Calculated properties

formula; symmetry; system; method; remark; result
wurtzite aluminum nitride; P6₃mc; Mg_Al–Ti_Al, in its lowest form at each charge; HSE06; not checked against measurements; "change in defect formation energy at -1.5% volumetric strain under hydrostatic deformation, charge state 0 143 meV; change in defect formation energy at +1.5% volumetric strain under hydrostatic deformation, charge state 0 -140 meV; ΔE_form (-2% biaxial strain, (001) plane, q = 0) 371 meV; ΔE_form (+2% biaxial strain, (001) plane, q = 0) -395 meV; change in defect formation energy at -1% strain under uniaxial stress along [100] for charge state 0, most favorable orientation 66 meV; change in defect formation energy at +1% strain under uniaxial stress along [100] for charge state 0, most favorable orientation -71 meV"
monoclinic hafnia; -; Ta_Hf–Hᵢ, in its lowest form at each charge; HSE06; "the supercell may bias an open shell's anisotropy; not checked against measurements"; "formation energy change ΔE_form at the VBM for defect charge -1 and a -1.5% hydrostatic change in cell volume 28 meV; formation energy change ΔE_form at the VBM for defect charge -1 and a +1.5% hydrostatic change in cell volume -2 meV; E_form(ε_biax = -2%) − E_form(ε_biax = 0), (001) plane, q = -1, E_F = E_V 223 meV; E_form(ε_biax = +2%) − E_form(ε_biax = 0), (001) plane, q = -1, E_F = E_V -175 meV; change in defect formation energy at -1% strain under uniaxial stress along [100], charge state -1, Fermi level at the VBM 60 meV; change in defect formation energy at +1% strain under uniaxial stress along [100], charge state -1, Fermi level at the VBM -63 meV"